Compound & Case & Method & Remark & E$_{B}$(Ge 3d5/2) (adsorbate-free surface E$_{vac}$ = 0, calibrated to one experimental line) [eV] & Ge 3d5/2 chemical shift referenced to the substrate's own Ge 3d5/2 line [eV] & Initial-state Ge 3d5/2 chemical shift referenced to the substrate signal [eV] & Final-state term of ΔE$_{B}$(Ge 3d5/2) relative to the substrate peak [eV] \\
\hline
p(2×2) asymmetric-dimer reconstruction of clean Ge(100) & surface Ge atom (bonded to 3 Ge, and to C of the adsorbate; 0.4 Å below the adsorbate-free surface's top heavy atom) beside intact adsorbed dicobalt hexacarbonyl tert-butylacetylene, areal coverage of 0.78 per square nanometer & r2SCAN ΔSCF on r2SCAN+rVV10 geometries & its lab check passed, but had no case like this; partly dissociated, with a bond stretched by over 18%; a 3p hole stands in for the 3d one & 33.66 & -0.14 & -0.17 & 0.03 \\